Computed values

PBEsol+SOC gives L21 AlCo2Mn (biaxial ε∥ = +0.75%, (001) plane) a computed E_gap of 0.00 eV.